Within r2SCAN, SrAl$_{2}$(PO$_{4}$)$_{2}$F$_{2}$ in P2$_{1}$2$_{1}$2$_{1}$, #19 (remark: signs depend on the cell's orientation) is found to have an electronic contribution to the Pockels coefficient r$_{63}$ of 0.03 pm/V, an electronic contribution to the Pockels coefficient r$_{41}$ of 0.03 pm/V and an electronic contribution to the Pockels coefficient r$_{52}$ of 0.03 pm/V.
zincblende ZnTe was studied in r2SCAN, where its Frohlich mass (hole) equals 0.49 mₑ and its electron Fröhlich mass equals 0.12 mₑ.
Within r2SCAN, the magnesium cadmium oxide MgCd$_{2}$O$_{3}$ in Cc, #9 (remark: signs depend on the cell's orientation) is found to have a d11 coefficient of -8.7 pC/N, a d12 coefficient of 9.2 pC/N, a d13 coefficient of -0.5 pC/N, a d15 coefficient of -8.9 pC/N, a d24 coefficient of -9.7 pC/N and a d26 coefficient of 16.7 pC/N.
cristobalite-type GeO$_{2}$ in P4$_{1}$2$_{1}$2, #92 was studied in r2SCAN, where its mean force-constant self-term for Ge equals 608 N/m and its mean force-constant self-term for O equals 315 N/m.
Within PBEsol+U, the potassium silver fluoride K$_{2}$AgF$_{4}$ in Cmce, #64 is found to have a static ε$_{r}$ of 6.
Hole-type charge carriers in half-Heusler LiInSn was studied in HSE06 + SOC, where its Seebeck coefficient α for a doping density of 1e+18/cm³ at 300 K equals -39 μV K⁻¹, its Seebeck coefficient α for a doping density of 1e+19/cm³ at 300 K equals -35 μV K⁻¹, its Seebeck coefficient α for a doping density of 1e+20/cm³ at 300 K equals 34 μV K⁻¹ and its Seebeck coefficient α for a doping density of 1e+21/cm³ at 300 K equals 18 μV K⁻¹.
cubic perovskite cesium cadmium fluoride was studied in r2SCAN, where its electronic contribution to the dielectric constant equals 2.51, its ionic part of the relative permittivity equals 5.55, its optical index n equals 1.58, its birefringence magnitude equals 0.000, its normal-incidence reflectivity from ε$_{∞}$ equals 0.051 and its electronic polarizability equals 7.17 Å³ per formula unit.
Within r2SCAN, BaZn$_{2}$(AsO$_{4}$)$_{2}$ in R$\bar{3}$, #148 (300 K) is found to have a force from third-order IFCs as % of that from second-order IFCs at classical thermal displacements of 16, a four-phonon percentage of the total scattering rate of heat-carrying phonons of 10 and a percentage contribution of tunneling to thermal conductivity of 15.